Simulation summary

Ta2Ru (P4/mmm), (101) surface, 12.1 Å film by DFT (LDA) → vacuum work function 4.51 eV
trigonal ordered GaTe0.625S0.375 (P3m1), antimony substitutional on sulfur (Sb_{S}) (site 2 of 3), 1 in every 9 substituted by rVV10 (remark: doubtful) → net magnetic moment of the simulation cell (spin only) 0.103 μ_B, maximum local spin moment 0.022 μ_B
cubic Sc3InS (Pm-3m) by DFT (r2SCAN) → density of states within about 0.4 eV of the Fermi energy 0.591 states/eV per atom
monoclinic YCuAs2 (C2/m), neutral copper interstitial (Cu_{i}), 32-site supercell, all Δμ = 0 relative to the elemental phases by hybrid DFT (HSE06) (remark: doubtful: it includes the strain energy of another functional's geometry) → defect formation energy 0.20 eV
Ti3Ge (Cmcm), (001) surface, 9.1 Å film by HSE12s (remark: doubtful: it includes the strain energy of another functional's geometry) → E_surf 2.19 J m-2
trigonal CsMnBiCl6 (P312) by DFT (r2SCAN) → maximum local spin moment 4.511 μ_B
tetragonal TiNb2Al2 (P4/mbm), neutral missing titanium atom (v_{Ti}), 30-site supercell by HLE17 → density of states within about 0.4 eV of the Fermi energy 0.871 states/eV per atom
trigonal Mg6Ir2Ag (P-3m1), (11-20) face, film thickness 9.1 Å by DFT (LDA) → density of states within about 0.2 eV of the Fermi energy 0.473 states/eV per atom
rhombohedral Y8GaSe4S3 (R-3m), iodine substitutional on selenium (I_{Se}) (site 2 of 2), x_I = 6.25% by DFT (PBEsol) → density of states within about 0.4 eV of the Fermi energy 0.402 states/eV per atom
rhombohedral Na3HgF6 (R3), neutral missing sodium atom (v_{Na}) (site 1 of 3), 30-site supercell, all Δμ = 0 relative to the elemental phases by r2SCAN-L (remark: doubtful: it includes the strain energy of another functional's geometry) → defect formation energy 6.12 eV
rhombohedral Al5P2AsSb2 (R3m), (11-20) face, film thickness 6.1 Å by GAM → electron affinity 4.66 eV
orthorhombic LaPdIn2 (Cmcm), (001) face, film thickness 7.5 Å by DFT (PBEsol) → calculated Eg 0.00 eV
triclinic Pd8AuSn2 (P-1), indium substitutional on tin (In_{Sn}), 1 in every 6 substituted by DFT (PBEsol) → substitution energy 0.19 eV
monoclinic Y2CoInGa (Cm) by DFT (r2SCAN) → density of states within about 0.4 eV of the Fermi energy 0.670 states/eV per atom
zinc-blende BeTe by DFT (LDA) → calculated maximum gap around the Fermi energy 1.892 eV, calculated HOMO-LUMO energy gap ΔEHL 1.892 eV; vs measured: band gap 2.8 eV (indirect)
monoclinic LuScMnFe3C4 (C2) by DFT (r2SCAN) → crystallographic density Dx 7.690 g/cm³, mean distance to the closest neighbouring atom 1.980 Å, length of lattice vector a 6.015 Å, unit-cell parameter b 8.674 Å, c-axis lattice parameter 5.009 Å, lattice angle β of the conventional cell 125.9 degrees
monoclinic Nb2Mo3S7Se3 (Cm), neutral antisite sulfur on the molybdenum sublattice (S_{Mo}) (next to 4 S and 2 Se), 45-site supercell by optB88-vdW → density of states within about 0.4 eV of the Fermi energy 0.378 states/eV per atom
TiGa2F8 (C2/m), Pb substituting for Ga, 1 in 6 by r2SCAN+rVV10 → calculated maximum gap around the Fermi energy 1.996 eV, calculated HOMO-LUMO energy gap ΔEHL 0.000 eV
monoclinic Ta6MoC7 (C2/m), hafnium substitutional on tantalum (Hf_{Ta}) (site 1 of 3), 1 in every 18 substituted by TM → density of states within about 0.4 eV of the Fermi energy 0.334 states/eV per atom
trigonal Ru7Ir5 (P3m1) by DFT (PBEsol) → E_f -0.02 eV atom⁻¹
Heusler HfPd2Sn (Fm-3m), (110) surface, 9.2 Å film by optB88-vdW → calculated Eg 0.00 eV
monoclinic CoRhAs2 (P21/m), (010) face, film thickness 3.5 Å by WC (remark: doubtful: it includes the strain energy of another functional's geometry) → E_surf 0.71 J m-2
tetragonal Ba5Ag (P4/mmm) by DFT (r2SCAN) → length of lattice vector a 4.236 Å, c-axis lattice parameter 18.29 Å
rhombohedral Ti2GaC (R-3m), (11-20) face, film thickness 4.6 Å by MS1 (remark: doubtful: it includes the strain energy of another functional's geometry) → E_surf 2.54 J m-2
triclinic In7P5Sb2 (P1), neutral interstitial hydrogen atom (H_{i}), 28-site supercell, all Δμ = 0 relative to the elemental phases by hybrid DFT (HSE06) (remark: doubtful: it includes the strain energy of another functional's geometry) → defect formation energy 1.68 eV
cubic Sc6In2O (Fm-3m) by DFT (r2SCAN) → length of lattice vector a 8.974 Å, crystallographic density Dx 4.736 g/cm³, mean distance to the closest neighbouring atom 2.428 Å, shortest interatomic distance d_min 2.215 Å
monoclinic In3Al4As7 (Cm), neutral missing arsenic atom (v_{As}) (site 4 of 7), 42-site supercell, all Δμ = 0 relative to the elemental phases by PET-OMat-S+D3(BJ) (machine-learned potential) → defect formation energy 3.25 eV
monoclinic IrSiTe (P21/c), (001) face, film thickness 5.8 Å by DFT (r2SCAN) (remark: doubtful) → vacuum work function 4.83 eV
tetragonal PbClI (P4/nmm), (100) face, film thickness 7.1 Å by r2SCAN+rVV10 → E_surf 0.30 J m-2
tetragonal Ti4Ru2NiPtBi4 (I-4) by HSE12 → calculated Eg 1.09 eV
monoclinic HfGe2Si3N8 (C2/m), gallium substitutional on silicon (Ga_{Si}) (6-fold site), 1 in every 6 substituted by hybrid DFT (HSE06) (remark: doubtful: it includes the strain energy of another functional's geometry) → substitution energy 3.22 eV
triclinic Pb8Sn2S5Se5 (P-1), antimony substitutional on tin (Sb_{Sn}), 1 in every 4 substituted by DFT (LDA) → calculated HOMO-LUMO energy gap ΔEHL 0.000 eV